Crystal	Symmetry	System	Theory	Remark	Result
monoclinic ZrO2	P21/c	interstitial N, charge +1	DFT-r2SCAN	-	Bader charge of Zr (one atom 3.5 Å from the defect's centre) 2.66 e; Bader charge of O (one atom 3.9 Å from the defect's centre) -1.35 e; Bader charge of O (one atom 4.8 Å from the defect's centre) -1.35 e
clean (0001)-oriented α-Al$_2$O$_3$ surface	-	Zr atom (bonded to 3 N and C, and to 3 O of the surface) of intact adsorbed ZrCp(NMe2)3, θ = 0.73 nm⁻²	r2SCAN on r2SCAN+rVV10 geometries	partly dissociated, with a bond stretched by over 18%; at best metastable, as a reacted form is lower	Bader charge of Zr (ground state) 2.43 e; Bader charge of Zr (with the core hole, counting its charge) 2.29 e; adsorbate's gain of Bader electrons with the core hole (which overstates the charge transfer) 0.31
W(001)/o-Hf$_{0.5}$Zr$_{0.5}$O$_2$/W(001) capacitor with an excess of 6.0 O/nm²	-	Zr atom (bonded to 7 O at 2.02 to 2.38 Å; 5.5 Å into the orthorhombic Hf0.5Zr0.5O2 from the electrode's outer plane that the polarization points away from) in a stack	DFT-r2SCAN	one small model of the interface; the stack has a lower, rebuilt form	Bader charge of Zr (ground state) 2.69 e
silicon	Fd$\bar{3}$m	substitutional Zr solute on the Si site at a coherent (111) twin boundary, defect charge of 0	r2SCAN (VASP)	-	Bader charge of Zr (on the site nearest the fault plane) 1.4 e; shortest Zr-Si distance (on the site nearest the fault plane) 2.591 Å; displacement of Zr off its site (on the site nearest the fault plane) 0.04 Å; Bader charge of Zr (far from the fault) 1.4 e; shortest Zr-Si distance (far from the fault) 2.546 Å; displacement of Zr off its site (far from the fault) 0.89 Å
IrAl	Pm$\bar{3}$m	Zr_Ir at the (110) APB, 1/2[1$\bar{1}$1] translation, with the structure then moved off ideal parallel to the fault plane	DFT-r2SCAN	-	Bader charge of Zr (on the site nearest the fault plane) 1.30 e; distance from Zr to its nearest atom (on the site nearest the fault plane) 2.721 Å; Bader charge of Zr (far from the fault) 0.97 e; distance from Zr to its nearest atom (far from the fault) 2.689 Å; relaxation volume (far from the fault) 10.1 Å³
HZO	Pc	complex formed by an O self-interstitial and the H interstitial, polar orthorhombic phase, Hf and Zr in alternate (001) planes, charge -3, atom: Zr with 1 H at 1.93 Å and 8 O at 2.06 to 2.76 Å, 1.9 Å from the defect	DFT-r2SCAN	-	Bader charge of Zr (ground state) 2.56 e; change in the Bader charge of Zr (from the perfect crystal) -0.11 e
excess Zr atom in non-crystalline TiN	-	starting positions at the largest voids, after relaxation, mean over sites	DFT-r2SCAN	a learned potential made the glass	Bader charge of Zr (at the easiest hop's saddle) 1.75 e; Bader volume of Zr (at the easiest hop's saddle) 13.4 Å³; magnetic moment of Zr (at the easiest hop's saddle) 0.0 μB; distance from Zr to its nearest atom (at the easiest hop's saddle) 2.11 Å
pristine (001) facet of C54-type TiSi$_2$	-	Zr atom (bonded to 4 Cl, and to 2 Si and 2 Ti of the surface) of intact adsorbed ZrCl4, θ = 0.64 nm⁻²	r2SCAN on r2SCAN+rVV10 geometries	the thin slab distorts; the surface is metastable, as it has a lower form; partly dissociated, with a bond stretched by over 18%	Bader charge of Zr (ground state) 1.66 e; Bader charge of Zr (with the core hole, counting its charge) 1.25 e; adsorbate's gain of Bader electrons with the core hole (which overstates the charge transfer) 1.28
Ir(111), with a quarter layer of O in fcc hollows (2×2)	-	Zr atom (bonded to 4 N, and to O and Ir of the surface) of intact adsorbed Zr(NMe2)4, coverage 0.98 per nm²	r2SCAN on r2SCAN+rVV10 geometries	-	Bader charge of Zr (ground state) 2.34 e; Bader charge of Zr (with the core hole, counting its charge) 2.15 e; adsorbate's gain of Bader electrons with the core hole (which overstates the charge transfer) 0.87
quartz (silica)	P3$_2$21	complex formed by Zr incorporated on the Si sublattice and S incorporated on the O sublattice, charge 0, atom: Zr with 3 O at 1.93 to 1.94 Å and 1 S at 2.40 Å, part of the defect	DFT-r2SCAN	-	Bader charge of Zr (ground state) 2.51 e
hexagonal La$_2$O$_3$(0001) hydroxylated to 10.0 OH groups/nm²	-	Zr atom (in C9H17N2Zr; bonded to 2 N and 5 C, and to 2 O of the surface) of the adsorbed product of the step O-H* + ZrCp(NMe2)3 → O-Zr(C5H5)(NMe2)2* + HNMe2, θ = 0.83 nm⁻²	r2SCAN on r2SCAN+rVV10 geometries	one of several forms of this termination; the surface is metastable, as it has a lower form; the product may have lower forms; a little less sure, as it converged slowly	Bader charge of Zr (with the core hole, counting its charge) 2.34 e; adsorbate's gain of Bader electrons with the core hole (which overstates the charge transfer) 0.37